DFT results

According to r²SCAN+rVV10//rev-vdW-DF2, the reaction O2* → 2 O* on Si-terminated hexagonal MoSi2(10-11) (remark: the same calculation in rev-vdW-DF2 missed its lab check; it probably has a faster way to split) has an activation barrier from the adsorbed reactant of 0.05 eV and an energy of the transition state relative to the gas-phase reactant of -2.82 eV.

At the HSE06 ΔSCF on r²SCAN geometries level, an Y substitutional on Hf in monoclinic hafnium(IV) oxide [P2$_1$/c, monoclinic] (charge -1, atom: O with 2 Hf at 1.99 to 2.08 Å and 1 Y at 2.17 Å, 2.2 Å from the defect) (remark: such values missed their lab check) shows a core-level O 1s binding-energy shift (relative to the same site in the perfect crystal) of -0.60 eV and a core-level O 1s binding-energy shift (relative to the mean over O's sites in the perfect crystal) of -0.86 eV.

According to HSE06, a missing N atom in disilicon dinitride oxide (Si$_2$N$_2$O) [Cmc2$_1$, orthorhombic] (total magnetic moment 0 μB for q = +1 and 1 μB for q = 0) (remark: the same atoms are lower as another defect; such values missed their lab check) has a relaxation energy (charge +1, from the geometry of charge 0) of 1.33 eV, a Huang Rhys factor (charge +1, from the geometry of charge 0) of 38, an effective phonon energy (charge +1, along the +1/0 configuration coordinate) of 30 meV, a relaxation energy (charge 0, from the geometry of charge +1) of 1.48 eV, a Huang Rhys factor (charge 0, from the geometry of charge +1) of 38 and an effective phonon energy (charge 0, along the +1/0 configuration coordinate) of 35 meV.

According to transition-state theory on ωB97M-V//r²SCAN+rVV10, the reaction [C6H4N3]* + Ru(tmm)(CO)3 → [C6H4N3]Ru(tmm)(CO)2* + CO (Ru(tmm)(CO)3 = tricarbonyl(trimethylenemethane)ruthenium) at a full inhibitor layer of benzotriazole (bound by benzotriazole + NH2* → C6H4N3* + NH3; 3.4 per nm²) on amorphous Si$_3$N$_4$ with 4.3 NH$_2$ and 4.3 NH per 100 Å² of surface (cell footprint 1.16 nm², gas pressure set to 10 Pa) (remark: not checked against measurements; from a constrained structure, not a true saddle; its edge-sharing tetrahedra may be unusually reactive; one patch of a glass that a learned potential made; the final products' energy is unknown; the slab has a lower form; with estimated vibrations) has a log10 of the net rate per site in s⁻¹, ignoring competing reactions (150 °C) of -38.5, a log10 of the net rate per site in s⁻¹, ignoring competing reactions (250 °C) of -31.2 and a log10 of the net rate per site in s⁻¹, ignoring competing reactions (350 °C) of -26.2.

According to optB88-vdW//r²SCAN+rVV10, the reaction [C2F3O2]* + MoO2Cl2 → Cl* + [C2F3O2]MoO2Cl* at a full inhibitor layer of CF3COOH (bound by CF3COOH → C2O2F3* + ½ H2; 5.6 per nm²), less one molecule per cell, on pristine TiN(100) (lateral cell area: 1.78 nm²) (remark: not checked against measurements) has a reaction energy (from the separated reactants to the adsorbed products) of 0.63 eV.

At the r²SCAN-D4//ωB97X-D3(BJ) level, the gas-phase dissociative ionization e⁻ + VO2F → VOF + O⁺ + 2 e⁻ (remark: not checked against measurements) shows a thermochemical threshold energy at 0 K of 19.82 eV.

At the harmonic transition-state theory on rev-vdW-DF2 level, Ru(cyclo[C(CHCH$_3$)CHCHCHCHCH])(chd)* → Ru(chd)* + cyclo[C(CHCH$_3$)CHCHCHCHCH]* on Ru(0001) (chd: 1,3-cyclohexadiene) (remark: this method missed its lab check on barriers; close to its periodic image, so may depend on the cell's size; the barrier may be far too high, as the path may not begin at the reactant's lowest pose; no saddle, as the path falls straight to the products) shows a log10 of the forward rate constant in s⁻¹ (200 °C) of 8.6, a log10 of the forward rate constant in s⁻¹ (300 °C) of 9.3, a log10 of the forward rate constant in s⁻¹ (400 °C) of 9.9 and a log10 of the backward rate constant in s⁻¹ (300 °C, per site at unit coverages) of 5.7.

According to ωB97M-V//PBE0-D3(BJ), the gas-phase reaction Zr(iBu)(OMe)3 → Zr(OMe)3 + iBu (remark: not checked against measurements) has a bond dissociation enthalpy at 298 K of 284.5 kJ/mol, a Gibbs energy of reaction at 298 K and 1 bar of 227 kJ/mol, a Gibbs energy of reaction at 500 K and 1 bar of 184 kJ/mol and a Gibbs energy of reaction at 700 K and 1 bar of 142 kJ/mol.

At the HSE06 level, fluorine interstitial (F_i) in a-In-Ga-Zn-O with In:Ga:Zn = 5:1:6 (mean over 3 sites with 1 In + 1 Ga + 1 Zn around the defect's anion, Fermi level at the conduction band minimum, against ½F2) (remark: a learned potential made the glass; not checked against measurements) shows a formation energy (charge -1) of -2.71 eV.

At the r²SCAN+rVV10//rev-vdW-DF2 level, skutterudite cobalt triphosphide (remark: not checked against measurements) shows a harmonic enthalpy of formation at 298 K (from solid Co and black phosphorus) of -0.529 eV/atom.

At the harmonic transition-state theory on optB88-vdW//rev-vdW-DF2 level, the Mo(C$_2$H$_5$)F$_5$* + H* → MoF$_5$* + C$_2$H$_6$* step on the (110) surface of Mo (remark: the same calculation in rev-vdW-DF2 missed its lab check on barriers; only an estimate, as no saddle converged; a reactant or product has no intact minimum) shows a log10 of the backward rate constant in s⁻¹ (300 °C, per site at unit coverages) of -5.2.

At the RPBE//rev-vdW-DF2 level, the dissociation of adsorbed CoH into adsorbed Co and adsorbed H on Co/Si-terminated CoSi(100) (remark: this method puts whole depositions too far uphill) shows a reaction energy (each species adsorbed separately) of 0.42 eV.